Computed values

Calculations on the transition state of the gas-phase silylation Ir(EtCp)(CO)2 + SiH4 → Ir(SiH3)(CO)2 + EtCpH (singlet path, step 2 of 2; EtCpH: 1-ethylcyclopentadiene) with ωB97X-D3(BJ) yield a r(Ir–C) of the scissile bond of 2.11 Å, a MBO of the Ir–C bond that breaks in the reaction of 1.29, a r(H–Si) of the scissile bond of 2.79 Å, a MBO of the H–Si bond that breaks in the reaction of 0.03, an iridium–silicon distance for the bond that the reaction forms of 2.37 Å and an Ir–Si Mayer BO (bond made in the reaction) of 0.90.
With ωB97X-D3(BJ), we obtain for the product complex of the gas-phase protolysis Ir(EtCp)(CO)2 + N2H4 → Ir(NH2NH)(CO)2 + EtCpH (singlet; EtCpH: 1-ethylcyclopentadiene) a r(Ir–C) of the scissile bond of 3.79 Å, a MBO of the Ir–C bond that breaks in the reaction of 0.00, a r(H–N) of the scissile bond of 3.78 Å, a MBO of the H–N bond that breaks in the reaction of 0.00, an iridium–nitrogen distance for the bond that the reaction forms of 2.03 Å and an Ir–N Mayer BO (bond made in the reaction) of 1.32.